| Formula | Symmetry | Case | Theory | Remark | Result |
|---|---|---|---|---|---|
| CaPd6Ta | P4/mmm, tetragonal | Cu replacing Pd (Cu_Pd) (next to 4 Ca and 8 Pd), substitution level 1/24 | r²SCAN+SOC | doubtful: it includes the strain energy of another functional's geometry | substitution energy 0.79 eV |
| AlGa2N4Sc | Pm, monoclinic | - | PBEsol | - | calculated widest gap near the Fermi level 2.765 eV; calculated gap between filled and empty levels 2.765 eV |
| As7GaIn7Sb | Cm, monoclinic | Cd replacing In (Cd_In) (site 1 of 5), substitution level 1/14 | r2SCAN | - | substitution energy 0.82 eV |
| Bi4O12Si3 | I-43d, cubic | Ni replacing Bi (Ni_Bi), substitution level 1/8 | r²SCAN+rVV10 | doubtful: the run may have ended in a false, metastable or unconverged electronic or spin state | net spin moment of the cell 3 μB |
| Al2IrRh(110) surface | Fm-3m, cubic | d_slab = 4.2 Å | MACE-MPA-0 (machine-learned potential) | - | surface energy 2.03 J/m² |
| La2Ni4PdSb3 | P-4m2, tetragonal | neutral Ni-on-Sb antisite defect (Ni_Sb) (4-fold site), 30-atom supercell, elemental reference states | HSE06 | doubtful: it includes the strain energy of another functional's geometry | formation energy 3.40 eV |
| Co2Ir3W | - | (110) surface slab, ~8 Å thick, indexed on the ordered crystal's axes, outermost Co replaced by Ru | PBEsol | - | mean distance to the nearest neighbour 2.534 Å; height between the outermost atoms 6.551 Å; distance from a replaced site to the nearest atom of the rest of the film 2.474 Å |
| CaPS3 | - | neutral S-on-P antisite defect (S_P) in a sheet, 40 atoms per supercell | HISS | doubtful | ionization energy 6.04 eV |
| Al4As3GaSb2 | I-4m2, tetragonal | - | PBEsol | - | transverse speed of sound in a polycrystal 2.858 km/s; elastic Debye temperature 322.7 K |
| GaMnNiPd | I-4m2, tetragonal | - | r2SCAN | - | lattice constant a 3.924 Å; lattice constant c 6.926 Å |
| PdSSe | P3m1, trigonal | P replacing S (P_S), substitution level 1/9 | PET-OMAD-S (machine-learned potential) | doubtful: it includes the strain energy of another functional's geometry | substitution energy -0.01 eV |
| Ca2Ru2O7 | Fd-3m | - | r2SCAN | doubtful: the cells may be in different spin or electronic states, so their differences needn't come from the stated change | density of states within about 0.4 eV of the Fermi level 0.645 states/eV per atom |
| C4MoTi3 | C2/m, monoclinic | - | HSE06 | - | density of states within about 0.2 eV of the Fermi level 0.253 states/eV per atom |
| CrMo2W(110) surface | F-43m, cubic | d_slab = 8.7 Å | r2SCAN | doubtful | largest spin moment on one atom 2.742 μB |
| CGaNb2 MAX phase | P63/mmc, hexagonal | Si replacing C (Si_C), substitution level 1/8 | HSE06 | - | substitution energy 3.46 eV |
| Ba2F6Mg(100) surface | I4/mmm, tetragonal | d_slab = 8.0 Å | HSE06 | - | electron affinity 1.12 eV |
| CdMgS3SeZn2 | Pm, monoclinic | - | HSE06 | - | volume 22.7 Å³ per atom |
| AuC2Ti4Zn(11-20) surface | P-6m2, hexagonal | d_slab = 4.5 Å | r2SCAN | - | surface energy 2.21 J/m² |
| Ta3B2 | P4/mbm | Cd substituting for Ta (6-fold site), 1 in 24 | r²SCAN+D3(BJ) | - | density of states within about 0.4 eV of the Fermi level 0.296 states/eV per atom |
| AgAuBr4Cl2Cs2(100) surface | I4/mmm, tetragonal | d_slab = 11.3 Å | HSEsol | - | calculated smallest direct gap 1.907 eV |
| Br2HK | P63/mmc, hexagonal | neutral H vacancy (V_H), 32-atom supercell, elemental reference states | WC | doubtful: it includes the strain energy of another functional's geometry | formation energy 1.47 eV |
| Hf2ZrV2Se10 | C2/m | P substituting for Se (next to 2 Hf and 1 V), 10% P | HSE06+D3(BJ) | - | density of states within about 0.4 eV of the Fermi level 0.205 states/eV per atom; spin polarisation near the Fermi level 24.09 %; net spin moment of the cell 1.895 μB; largest spin moment on one atom 1.778 μB |
| K2O5S2 | P21/m, monoclinic | - | HSE06 | - | calculated widest gap near the Fermi level 4.746 eV; calculated gap between filled and empty levels 4.746 eV |
| C4HfNbV2 | R3m, rhombohedral | Mn replacing vanadium (Mn_V) (site 1 of 4), 25% Mn doping | r²SCAN+rVV10 | - | density of states within about 0.4 eV of the Fermi level 0.371 states/eV per atom; spin polarisation near the Fermi level -9.63 %; largest spin moment on one atom 2.552 μB |
| Ga3Al10Zn2P6As9 | Cm | far pair | r²SCAN+rVV10 | doubtful | interaction energy of the pair (negative for attraction) 0.004 eV |
| La6GeSe5 | C2/m | - | HSE06 | - | calculated band gap 0.00 eV |
| Mo3S10Ta2 | Cm, monoclinic | atomically thin sheet, 1L nanosheet | HISS | - | calculated band gap 0.00 eV |
| CaMg6O8V | P4/mmm, tetragonal | neutral O vacancy (Vac_O) (next to 1 Ca and 5 Mg), 32 atoms per supercell | r2SCAN | - | net spin moment of the cell 6 μB; largest spin moment on one atom 2.372 μB |
| C5Ti6(110) surface | C2/m, monoclinic | d_slab = 8.7 Å | vdW-DF3-opt1 | - | density of states within about 0.2 eV of the Fermi level 0.444 states/eV per atom |
| AlCaPt2Si | P4/nmm, tetragonal | neutral Pt vacancy (V_Pt) (4-fold site), 30-atom supercell, elemental reference states | r2SCAN | - | formation energy 1.89 eV |
| HfSe4Te4Zr3 | Cm, monoclinic | Sb replacing Te (Sb_Te) (site 4 of 4), 6.25% Sb doping | r²SCAN+D3(BJ) | - | density of states within about 0.4 eV of the Fermi level 0.185 states/eV per atom |
| Cd3S2Se2Te2Zn3 | Cm, monoclinic | - | Stillinger-Weber (force field) | - | transverse speed of sound in a polycrystal 2.397 km/s; elastic Debye temperature 268.7 K |